Calculated properties

crystal	space group	system	functional	DFT-r2SCAN CH3 adsorption energy [eV]
ZnSnSb2	I-42d	(110) surface	DFT (r2SCAN)	0.52
Ba3IrO5(100) slab	Immm, no. 71	slab: large	DFT (r2SCAN)	-0.52
Y4Mg3Rh2(100) slab	P2/m, no. 10	slab: large	DFT (r2SCAN)	-0.13